First-principles data

compound  space group  system  theory  remark  result  lab value
aluminum arsenide(110) surface  -  t_film = 10.1 Å  PBE  -  E_vac − E_VBM 5.32 eV  AlAs (F-43m): ionisation energy 6 eV
Na2LiNi3O6 (sodium lithium nickel oxide)  No. 2  (001) slab, t_film = 12.4 Å  PBEsol  -  nearest-neighbor distance averaged over all atoms 1.952 Å; film thickness t from the outermost nuclear positions 10.73 Å; shortest interatomic contact 1.854 Å  -
PbBrI  No. 160  ultrathin sheet, 1 ML  HSE06@PBE  -  calculated energy gap 3.49 eV  -
Fe2P-type barium chloride(10-10) surface  -  t_film = 6.9 Å  HSE06@PBE  -  calculated lowest direct band-gap energy E_dir 6.680 eV  -
SnSi4Ge5  No. 82  -  PET-MAD-S 1.6+D3(BJ) (machine-learned potential)  -  formation energy from the elements 0.03 eV per atom  -
Nb3V3As2 (niobium vanadium arsenide)  No. 155  -  PBEsol  -  formation energy from the elements -0.42 eV per atom  -
Hf4AgZnAl6 intermetallic  No. 12  -  PW91  -  mean density of states in a window of roughly ±0.4 eV centred on E_F 0.562 states/eV per atom  -
InAl3N4 (indium aluminum nitride)  No. 156  (11-20) slab, t_film = 4.8 Å  PBEsol  -  surface energy γ 1.97 J m⁻²  -
GdCo5 intermetallic  No. 191  lanthanum on the gadolinium site (La_Gd), 1-in-6 replacement  PBEsol  not the ground state  lattice parameter along the a axis 4.871 Å; c-axis length 3.897 Å; mean dopant-site bond length (CN = 18) 3.062 Å; atomic volume change ΔΩ/Ω_0 0.871 %  -
InGa7As8 (indium gallium arsenide)  No. 1  neutral gallium-site vacancy (V_Ga) (site 3 of 7), 32-atom supercell, referenced to the pure elements  r2SCAN  doubtful: it includes the strain energy of another functional's geometry  defect formation energy 3.61 eV  -
Ge2Sc2Te5  No. 8  -  PBE  -  formation energy from the elements -0.68 eV per atom  -
β-HgS  F-43m  (110) surface, 8.3 Å film  r2SCAN  -  surface energy γ 0.21 J m⁻²  -
corundum-type indium oxide(0001) surface  -  t_film = 7.4 Å  r2SCAN+rVV10  doubtful: it includes the strain energy of another functional's geometry  surface energy γ 1.47 J m⁻²  -
V5S4 (vanadium sulfide)  No. 87  -  r2SCAN  doubtful: it includes the strain energy of another functional's geometry  formation energy from the elements -1.06 eV per atom  -
Ba4TiSn3O12 (barium titanium tin oxide)  No. 229  -  rigid-ion Morse (force field)  -  atomic volume 13.7 Å³/atom  -
Al2PSb(11-20) surface  No. 156  t_film = 6.1 Å  PBE  -  electron affinity χ 4.68 eV  -